formula  space group  case  method  result
Zn2AuInTe4  I-4  -  AMSET without the carriers' screening of phonons (r²SCAN's bands fitted to HSE06's, with spin-orbit coupling)  POP share of the total hole scattering rate at 600 K (pure crystal) 94 %; thermoelectric power factor (PF) anisotropy ratio, best/worst axis, with hole doping optimized for the best axis (AMSET, T = 600 K) 1.0; p-type PF_max (AMSET, best axis, 600 K) 17.2 μW/(cm K²); p-type conductivity at p = 10¹⁹ cm⁻³ and 600 K (AMSET) 70 S/cm; μ_p from AMSET at 600 K and 10¹⁹ holes/cm³ 43 cm²/Vs
LiZr₂RhIrCuSn₂  R3m, #160  -  AMSET without the carriers' screening of phonons (r²SCAN's bands fitted to HSE06's, with spin-orbit coupling)  POP share of the total hole scattering rate at 600 K (pure crystal) 95 %; thermoelectric power factor (PF) anisotropy ratio, best/worst axis, with hole doping optimized for the best axis (AMSET, T = 600 K) 1.1; p-type PF_max (AMSET, best axis, 600 K) 44.0 μW/(cm K²); p-type conductivity at p = 10¹⁹ cm⁻³ and 600 K (AMSET) 20 S/cm; μ_p from AMSET at 600 K and 10¹⁹ holes/cm³ 12 cm²/Vs
hexagonal GeSb2Te4  R-3m  temperature: 600, bands: hse06, carriers: holes, doping: 19  AMSET without the carriers' screening of phonons (r²SCAN's bands fitted to HSE06's, with spin-orbit coupling)  POP share of the total hole scattering rate at 600 K (pure crystal) 88 %; polar optical phonon scattering rate of holes in the pure crystal at 600 K 60.9 per ps; p-type conductivity at p = 10¹⁹ cm⁻³ and 600 K (AMSET) 201 S/cm; AMSET-predicted Seebeck coefficient α at n_h = 10¹⁹ cm⁻³ and T = 600 K 263 μV K⁻¹
Mg3Sb2  P-3m1  -  AMSET without the carriers' screening of phonons (r²SCAN's bands fitted to HSE06's, with spin-orbit coupling)  POP share of the total hole scattering rate at 600 K (pure crystal) 96 %; thermoelectric power factor (PF) anisotropy ratio, best/worst axis, with hole doping optimized for the best axis (AMSET, T = 600 K) 3.4; p-type PF_max (AMSET, best axis, 600 K) 10.6 μW/(cm K²); p-type conductivity at p = 10¹⁹ cm⁻³ and 600 K (AMSET) 53 S/cm; μ_p from AMSET at 600 K and 10¹⁹ holes/cm³ 33 cm²/Vs
MgTe₉  C2, #5  temperature: 600, bands: hse06, carriers: holes, doping: 19  AMSET without the carriers' screening of phonons (r²SCAN's bands fitted to HSE06's, with spin-orbit coupling)  POP share of the total hole scattering rate at 600 K (pure crystal) 68 %; polar optical phonon scattering rate of holes in the pure crystal at 600 K 82.5 per ps; AMSET-predicted Seebeck coefficient α at n_h = 10¹⁹ cm⁻³ and T = 600 K 447 μV K⁻¹
PbSn₂GeTe₄  Cm, #8  temperature: 600, bands: hse06, carriers: holes, doping: 19  AMSET without the carriers' screening of phonons (r²SCAN's bands fitted to HSE06's, with spin-orbit coupling)  POP share of the total hole scattering rate at 600 K (pure crystal) 71 %; polar optical phonon scattering rate of holes in the pure crystal at 600 K 51.2 per ps; AMSET-predicted Seebeck coefficient α at n_h = 10¹⁹ cm⁻³ and T = 600 K 357 μV K⁻¹
B2CS  I-42d  -  AMSET without the carriers' screening of phonons (r²SCAN's bands fitted to HSE06's, with spin-orbit coupling)  POP share of the total hole scattering rate at 600 K (pure crystal) 60 %; thermoelectric power factor (PF) anisotropy ratio, best/worst axis, with hole doping optimized for the best axis (AMSET, T = 600 K) 1.1; p-type PF_max (AMSET, best axis, 600 K) 28.9 μW/(cm K²); p-type conductivity at p = 10¹⁹ cm⁻³ and 600 K (AMSET) 127 S/cm; μ_p from AMSET at 600 K and 10¹⁹ holes/cm³ 79 cm²/Vs
Sr2HgAs2  Cmc21  -  AMSET without the carriers' screening of phonons (r²SCAN's bands fitted to HSE06's, with spin-orbit coupling)  POP share of the total hole scattering rate at 600 K (pure crystal) 96 %; thermoelectric power factor (PF) anisotropy ratio, best/worst axis, with hole doping optimized for the best axis (AMSET, T = 600 K) 2.2; p-type PF_max (AMSET, best axis, 600 K) 11.6 μW/(cm K²); p-type conductivity at p = 10¹⁹ cm⁻³ and 600 K (AMSET) 34 S/cm; μ_p from AMSET at 600 K and 10¹⁹ holes/cm³ 21 cm²/Vs
Cu₂TiTe₃  Pmmn, #59  temperature: 600, bands: hse06, carriers: holes, doping: 19  AMSET without the carriers' screening of phonons (r²SCAN's bands fitted to HSE06's, with spin-orbit coupling)  POP share of the total hole scattering rate at 600 K (pure crystal) 58 %; polar optical phonon scattering rate of holes in the pure crystal at 600 K 22.4 per ps; p-type conductivity at p = 10¹⁹ cm⁻³ and 600 K (AMSET) 78 S/cm; AMSET-predicted Seebeck coefficient α at n_h = 10¹⁹ cm⁻³ and T = 600 K 412 μV K⁻¹
CuAgP₄  P1̄, #2  temperature: 600, bands: hse06, carriers: holes, doping: 19  AMSET without the carriers' screening of phonons (r²SCAN's bands fitted to HSE06's, with spin-orbit coupling)  POP share of the total hole scattering rate at 600 K (pure crystal) 64 %; polar optical phonon scattering rate of holes in the pure crystal at 600 K 14.9 per ps; p-type conductivity at p = 10¹⁹ cm⁻³ and 600 K (AMSET) 139 S/cm; AMSET-predicted Seebeck coefficient α at n_h = 10¹⁹ cm⁻³ and T = 600 K 409 μV K⁻¹
YBiO₄  P2/c, #13  -  AMSET without the carriers' screening of phonons (r²SCAN's bands fitted to HSE06's, with spin-orbit coupling)  POP share of the total hole scattering rate at 600 K (pure crystal) 98 %; thermoelectric power factor (PF) anisotropy ratio, best/worst axis, with hole doping optimized for the best axis (AMSET, T = 600 K) 2.6; p-type PF_max (AMSET, best axis, 600 K) 2.1 μW/(cm K²); p-type conductivity at p = 10¹⁹ cm⁻³ and 600 K (AMSET) 1 S/cm; μ_p from AMSET at 600 K and 10¹⁹ holes/cm³ 0.0 cm²/Vs
ZnSb₂  P4₁2₁2, #92  temperature: 600, bands: hse06, carriers: holes, doping: 19  AMSET without the carriers' screening of phonons (r²SCAN's bands fitted to HSE06's, with spin-orbit coupling)  POP share of the total hole scattering rate at 600 K (pure crystal) 86 %; polar optical phonon scattering rate of holes in the pure crystal at 600 K 12.6 per ps; p-type conductivity at p = 10¹⁹ cm⁻³ and 600 K (AMSET) 117 S/cm; AMSET-predicted Seebeck coefficient α at n_h = 10¹⁹ cm⁻³ and T = 600 K 354 μV K⁻¹
BiAsTe3  R3m  temperature: 600, bands: hse06, carriers: holes, doping: 19  AMSET without the carriers' screening of phonons (r²SCAN's bands fitted to HSE06's, with spin-orbit coupling)  POP share of the total hole scattering rate at 600 K (pure crystal) 80 %; polar optical phonon scattering rate of holes in the pure crystal at 600 K 77.0 per ps; p-type conductivity at p = 10¹⁹ cm⁻³ and 600 K (AMSET) 163 S/cm; AMSET-predicted Seebeck coefficient α at n_h = 10¹⁹ cm⁻³ and T = 600 K 138 μV K⁻¹
Y3NTe3  P21/c  -  AMSET without the carriers' screening of phonons (r²SCAN's bands fitted to HSE06's, with spin-orbit coupling)  POP share of the total hole scattering rate at 600 K (pure crystal) 99 %; thermoelectric power factor (PF) anisotropy ratio, best/worst axis, with hole doping optimized for the best axis (AMSET, T = 600 K) 2.5; p-type PF_max (AMSET, best axis, 600 K) 4.8 μW/(cm K²); p-type conductivity at p = 10¹⁹ cm⁻³ and 600 K (AMSET) 27 S/cm; μ_p from AMSET at 600 K and 10¹⁹ holes/cm³ 17 cm²/Vs
chalcopyrite BeSnAs₂  -  -  AMSET without the carriers' screening of phonons (r²SCAN's bands fitted to HSE06's, with spin-orbit coupling)  POP share of the total hole scattering rate at 600 K (pure crystal) 91 %; thermoelectric power factor (PF) anisotropy ratio, best/worst axis, with hole doping optimized for the best axis (AMSET, T = 600 K) 1.1; p-type PF_max (AMSET, best axis, 600 K) 36.0 μW/(cm K²); p-type conductivity at p = 10¹⁹ cm⁻³ and 600 K (AMSET) 145 S/cm; μ_p from AMSET at 600 K and 10¹⁹ holes/cm³ 91 cm²/Vs
Ti₃Nb₃SbTe₁₃  R3m, #160  temperature: 600, bands: hse06, carriers: holes, doping: 21  AMSET (r²SCAN's bands fitted to HSE06's, with spin-orbit coupling)  POP share of the total hole scattering rate at 600 K (pure crystal) 83 %; polar optical phonon scattering rate of holes in the pure crystal at 600 K 22.9 per ps; AMSET thermopower at 600 K for hole doping of 10²¹ cm⁻³ 138 μV K⁻¹
MgHgZn₂Se₄  I4̄2m, #121  -  AMSET without the carriers' screening of phonons (r²SCAN's bands fitted to HSE06's, with spin-orbit coupling)  POP share of the total hole scattering rate at 600 K (pure crystal) 96 %; thermoelectric power factor (PF) anisotropy ratio, best/worst axis, with hole doping optimized for the best axis (AMSET, T = 600 K) 1.1; p-type PF_max (AMSET, best axis, 600 K) 9.1 μW/(cm K²); p-type conductivity at p = 10¹⁹ cm⁻³ and 600 K (AMSET) 13 S/cm; μ_p from AMSET at 600 K and 10¹⁹ holes/cm³ 8 cm²/Vs
Lu₃Au₃Sb₄  I4̄3d, #220  temperature: 600, bands: hse06, carriers: holes, doping: 19  AMSET without the carriers' screening of phonons (r²SCAN's bands fitted to HSE06's, with spin-orbit coupling)  POP share of the total hole scattering rate at 600 K (pure crystal) 80 %; polar optical phonon scattering rate of holes in the pure crystal at 600 K 50.4 per ps; AMSET-predicted Seebeck coefficient α at n_h = 10¹⁹ cm⁻³ and T = 600 K 528 μV K⁻¹
stannite-type CuZn₂GaSe₄  -  -  AMSET without the carriers' screening of phonons (r²SCAN's bands fitted to HSE06's, with spin-orbit coupling)  POP share of the total hole scattering rate at 600 K (pure crystal) 97 %; thermoelectric power factor (PF) anisotropy ratio, best/worst axis, with hole doping optimized for the best axis (AMSET, T = 600 K) 1.0; p-type PF_max (AMSET, best axis, 600 K) 16.4 μW/(cm K²); p-type conductivity at p = 10¹⁹ cm⁻³ and 600 K (AMSET) 25 S/cm; μ_p from AMSET at 600 K and 10¹⁹ holes/cm³ 15 cm²/Vs
InGeTe₃  P3̄1m, #162  -  AMSET without the carriers' screening of phonons (r²SCAN's bands fitted to HSE06's, with spin-orbit coupling)  POP share of the total hole scattering rate at 600 K (pure crystal) 94 %; thermoelectric power factor (PF) anisotropy ratio, best/worst axis, with hole doping optimized for the best axis (AMSET, T = 600 K) 1.7; p-type PF_max (AMSET, best axis, 600 K) 21.7 μW/(cm K²); p-type conductivity at p = 10¹⁹ cm⁻³ and 600 K (AMSET) 74 S/cm; μ_p from AMSET at 600 K and 10¹⁹ holes/cm³ 46 cm²/Vs
gallium(II) telluride  P3̄m1, #164  temperature: 600, bands: hse06, carriers: holes, doping: 19  AMSET without the carriers' screening of phonons (r²SCAN's bands fitted to HSE06's, with spin-orbit coupling)  POP share of the total hole scattering rate at 600 K (pure crystal) 82 %; polar optical phonon scattering rate of holes in the pure crystal at 600 K 51.9 per ps; AMSET-predicted Seebeck coefficient α at n_h = 10¹⁹ cm⁻³ and T = 600 K 248 μV K⁻¹